DFT results

With HISS, we obtain for vacant O site near the boundary between non-crystalline Al$_2$O$_3$ and non-crystalline In$_3$GaZn$_2$O$_8$ (2.0 Å from interface 1 in a-Al$_2$O$_3$, coordinated by 2 Al and 1 In) (remark: one site in one model; one charge is only metastable; a nearby site is lower; a lower state of another sort isn't counted; includes a wider rearrangement of the stack; not converged with the cell's size; a lower structure may be missing; the same calculation in HSE06 missed its lab check) an E$_t$ − E$_v$ (+2/+1), a-In$_3$GaZn$_2$O$_8$ of 3.93 eV and an E$_t$ − E$_v$ (+2/0), a-In$_3$GaZn$_2$O$_8$ of 3.35 eV. Calculations on O-deficient site (V_O) with added N close to the a-HfO$_2$/a-In$_3$GaZn$_2$O$_8$ interface (0.0 Å into the a-HfO$_2$ from interface 2) with TASK (remark: one site in one model; the glass itself may hold the carrier; includes a wider rearrangement of the stack; the same calculation in HSE06 missed its lab check) yield an E$_t$ − E$_v$ (+4/+3), a-In$_3$GaZn$_2$O$_8$ of 0.26 eV, an E$_t$ − E$_v$ (+3/+2), a-In$_3$GaZn$_2$O$_8$ of 0.35 eV and an E$_t$ − E$_v$ (+2/-1), a-In$_3$GaZn$_2$O$_8$ of 0.97 eV.